{"formula": "monoclinic H4 I2 Mg1 O2", "sg": "C2/m, no. 12", "case": "tellurium incorporated on the iodine sublattice, 1-in-6 replacement", "xc": "WC", "net spin moment of the cell [μB]": 1, "largest spin moment on one atom [μB]": 0.317}
{"formula": "Hf2Si", "sg": "I4/mcm", "case": "W substituting for Hf, 1 in 16", "xc": "HSE", "density of states within about 0.4 eV of the Fermi level [states/eV per atom]": 0.302}
{"formula": "tetragonal Ag1 Cu2 P1 Se4(100) slab", "sg": "I-42m, no. 121", "case": "slab thickness = 14.3 Å", "xc": "r²SCAN", "calculated smallest direct gap [eV]": 1.108}
{"formula": "monoclinic Au1 Cr1 Pd3", "sg": "C2/c, no. 15", "xc": "r²SCAN", "remark": "not the ground state", "net moment [μB/atom]": 0.8}
{"formula": "In4GaAs2Sb3", "sg": "I-4m2", "case": "(100) surface, 8.9 Å film", "xc": "AM05", "ionization energy [eV]": 4.4}
{"formula": "tetragonal Al4 Cu2 Ni1", "sg": "I4/mmm, no. 139", "case": "neutral vacancy on the copper sublattice, 28-atom host supercell, chemical potentials taken from the elemental phases", "xc": "r²SCAN", "defect formation energy [eV]": 0.5}
{"formula": "TiTaFeCo", "sg": "F-43m", "xc": "EAM (force field)", "longitudinal speed of sound in a polycrystal [km/s]": 4.636, "transverse speed of sound in a polycrystal [km/s]": 2.074, "elastic Debye temperature [K]": 289.7}
{"formula": "rhombohedral Mo6 Ni7(10-11) slab", "sg": "R-3m, no. 166", "case": "slab thickness = 12.1 Å", "xc": "LDA", "remark": "doubtful: it includes the strain energy of another functional's geometry", "surface energy [J/m2]": 3.5}